PBE predicts that Tm2Ni9Be8 (R-3m, #166) has a crystal density of 7.32 g/cc and a total DOS at the Fermi energy of 0.42 per eV per atom. r²SCAN predicts that Mg2Ti2NbN5 (I41/a, #88) (spin-restricted) has a crystal density of 5.14 g/cc, an E_coh per atom of 5.83 eV per atom and a total DOS at the Fermi energy of 0.30 per eV per atom.